DFT results

crystal, case, theory, remark, result
"amorphous multicomponent oxide with In, Ga and Zn cations in a mole ratio of 2:1:3", nearest metal to an H on metal at an O vacancy holding one H (charge +1), LAK on r²SCAN geometries, such values missed their lab check; a learned potential made the glass, site-averaged magnitude of the ⁷¹Ga NMR quadrupolar coupling C_Q (4 such Ga sites) 17.2 MHz; smallest absolute ⁷¹Ga NQCC (C_Q) across 4 sites where that atom is Ga 9.4 MHz; max abs(C_Q) of ⁷¹Ga for 4 sites with Ga as that atom 27.7 MHz; std. dev. (1σ) of abs(C_Q) for ⁷¹Ga over 4 sites where the atom is Ga 7.8 MHz
"amorphous multicomponent oxide with In, Ga and Zn cations in a mole ratio of 1:3:2", nearest metal to an H on metal at an O vacancy holding one H (charge +1), r2SCAN meta-GGA, such values missed their lab check; a learned potential made the glass; some sites include a lasting rearrangement of the glass, site-averaged magnitude of the ⁷¹Ga NMR quadrupolar coupling C_Q (18 such Ga sites) 17.6 MHz; smallest absolute ⁷¹Ga NQCC (C_Q) across 18 sites where that atom is Ga 7.9 MHz; max abs(C_Q) of ⁷¹Ga for 18 sites with Ga as that atom 26.6 MHz; std. dev. (1σ) of abs(C_Q) for ⁷¹Ga over 18 sites where the atom is Ga 5.0 MHz; mean magnitude of the ⁷¹Ga quadrupole coupling constant C_Q over the 14 sites bonded to 3 O and 1 H 17.4 MHz
amorphous In-Ga oxide (In:Ga = 1:5), metal with a share of the trapped electrons at an O vacancy holding one H (charge -1; with two electrons trapped on metals), r2SCAN meta-GGA, such values missed their lab check; a learned potential made the glass; some sites may ionize in a larger cell; some sites aren't minima in HSE06; some sites include a lasting rearrangement of the glass; most sites are probably less stable than at charge +1, ⁷¹Ga mean absolute C_Q over 6 sites bonded to 4 O 17.7 MHz